Q: What does transition-state theory on rev-vdW-DF2//r2SCAN+rVV10 give for MoOF4 adsorbed on a full inhibitor layer of acetic acid (bound by AcOH + OH* → C2H3O2* + H2O; 3.4 per nm²) on OH-terminated amorphous SiO2 (4.1 OH nm⁻²) (1.45 nm² supercell, gas pressure 10 Pa) (remark: not checked against measurements; one patch of a glass that a learned potential made; the slab has a lower form; with estimated vibrations)?
A: The log10(equilibrium coverage) of the molecularly adsorbed species at 400 °C, as a fraction of sites and with reactions neglected is -7.3.

Q: What does transition-state theory on optB88-vdW//r2SCAN+rVV10 give for (cyclopentadienyl)tris(dimethylamido)hafnium adsorbed on a full inhibitor layer of isopropanol (bound by iPrOH → C3H7O* + ½ H2; 4.0 per nm²), less one molecule per cell, on bare W(110) slab (1.48 nm² supercell, gas pressure 10 Pa) (remark: not checked against measurements; with estimated vibrations)?
A: The log10(equilibrium coverage) of the molecularly adsorbed species at 250 °C, as a fraction of sites and with reactions neglected is -7.2.